First-principles data

* monoclinic ZrO2 in P2_1/c, defect pair of an Y-for-Zr substitution and a Hf-for-Zr substitution, charge -1, atom: Y with 7 O at 2.17 to 2.35 Å, part of the defect: r2SCAN ground-state q_Bader(Y) 2.23 e
* added Y atom in a-Zr2Al2O7, +3 charge state, average over supercells: r2SCAN (remark: a learned potential made the glass) Y Bader charge, initial configuration of migration 2.27 e, total spin moment at the initial state (IS) of the hop 0.0 μB, d_min(Y–X), X = any atom, migration initial state 2.17 angstrom, strain energy of the glass in the initial state of migration 6.17 eV
* TiAl3 in I4/mmm, Y-for-Al substitution, most stable of the symmetry-inequivalent sites: r2SCAN net Bader charge of yttrium 1.08 e, magnetic moment on the Y atom 0 μB, relaxation volume ΔV_rel 15.6 Å³, minimum Y-Ti distance 2.87 angstrom, minimum Y-Al distance 2.95 angstrom
* Ir in Fm-3m, cleavage through a sheet of Y on Ir sites in the (111) plane, yttrium sheet concentration 3.91/nm², equivalent to 1 in every 4 primitive planar cells, neutral supercell, split at an interlayer distance of 2.22 Å and then relaxed, Y on the exposed face: r2SCAN net Bader charge of yttrium 1.74 e, minimum Y-Ir distance 2.854 angstrom, height of yttrium relative to the outermost substrate atom 0.87 angstrom
* isolated Y atom on defective free-standing ML 1T-TiS2 (one V_S, upper S sublayer), adsorption from the upper side, relaxed: r²SCAN+rVV10 Y Bader charge 1.90 e, m_Hirshfeld(Y) 0.07 μB, M_tot 4.92 μB, minimum Y–S distance 2.46 angstrom, minimum Y–Ti distance 3.35 angstrom
* cubic Y2O3, defect pair of an Y-site vacancy and an O-site vacancy, charge state -3, at the Y site with 6 O neighbors at 2.28 Å: r2SCAN (remark: the vacancy's electrons may be shared out unevenly) ⟨q_Bader⟩ over 2 Y atoms at 4.4 Å from the defect centre 2.19 e
* substitutional yttrium on an zirconium site in a-Ni50Zr50, mean value over the sites sampled: r2SCAN (remark: a learned potential made the glass) Y Bader charge 1.37 e, Y Bader volume 15.2 Å³, magnetic moment on Y 0 μB, d_min(Y–X), X = any neighbouring atom 2.66 angstrom